Simulation summary

According to r2SCAN+rVV10, the reaction N-H* + N-ZnEt* → (N)2Zn* + C2H6 (later ligand exchange; following N-H* + ZnEt2 → N-ZnEt* + C2H6; the grafted Zn is bonded to one N and one NH2 of the surface) on β-Si3N4(0001) with 6.0 NH2 and 6.0 NH per nm² (1.50 nm² cell) (remark: charges from the smooth valence density) has a Bader charge of the reacting N atom at the transition state of -1.67 e, a Bader charge of the reacting H atom at the transition state of 0.34 e, a Bader charge of the reacting Zn atom at the transition state of 1.13 e and a Bader charge of the reacting C atom at the transition state of -0.30 e.